crystal, space group, system, experimental value, functional, result
NaLaNiRuO6, P21, -, -, r2SCAN+U, ρ_calc 5.97 g/cc; electronic DOS g(E_F) 0.20 per eV per atom
Bi1 Co2 O6 Rb1, "Cmcm, No. 63", spin-unpolarized, -, r2SCAN+rVV10, ρ_calc 5.49 g/cc; cohesive energy (E_coh) 4.39 eV atom⁻¹
As3 Cs1 Zr5, "Cmcm, No. 63", -, -, r2SCAN, ρ_calc 5.99 g/cc; energy relative to the most stable decomposition products 400 meV/atom; cohesive energy (E_coh) 4.82 eV atom⁻¹; electronic DOS g(E_F) 0.83 per eV per atom
Ca4 Cl6 O1, "R3, No. 146", -, -, PBE, ρ_calc 2.27 g/cc; energy relative to the most stable decomposition products 38 meV/atom; cohesive energy (E_coh) 4.26 eV atom⁻¹
RuTcCl6, P-31m, -, -, r2SCAN+rVV10, ρ_calc 3.64 g/cc; cohesive energy (E_coh) 3.57 eV atom⁻¹
B1 La1 Ni4, "P6/mmm, No. 191", -, -, r2SCAN, ρ_calc 8.26 g/cc; energy relative to the most stable decomposition products -2 meV/atom; cohesive energy (E_coh) 5.17 eV atom⁻¹; electronic DOS g(E_F) 0.40 per eV per atom
Fe3W7N12, C2/m, -, -, r2SCAN, ρ_calc 11.93 g/cc; energy relative to the most stable decomposition products 0 meV/atom; cohesive energy (E_coh) 6.26 eV atom⁻¹; electronic DOS g(E_F) 0.09 per eV per atom
tungstyl chloride (WO2Cl2), "Fmm2, No. 42", -, WO2Cl2 (phase not stated): density 4.67 g/cm³, PBEsol, ρ_calc 4.37 g/cc